DFT results

According to DFT-PBE, neutral lithium at an interstitial site in magnesium antimonide (Mg<sub>3</sub>Sb<sub>2</sub>) (space group P-3m1) (45-atom cell, Mg-rich) (remark: doubtful: it includes the strain energy of another functional's geometry) has an E<sub>f</sub> of 0.10 eV. According to WC, a neutral He interstitial in InGa4N5 (space group I-4) (30-atom cell, from the pure elements) (remark: doubtful: it includes the strain energy of another functional's geometry) has an E<sub>f</sub> of 2.10 eV. At the rSCAN level, a neutral Cr vacancy in HfZrCrN3 (space group P3m1) (24-atom cell, from the pure elements) (remark: doubtful: it includes the strain energy of another functional's geometry) shows an E<sub>f</sub> of 0.66 eV. According to DFT-PBE, a (110) slab of inverse Heusler Mn<sub>2</sub>RuSi (4.0 Å film) has a vacuum work function of 4.38 eV.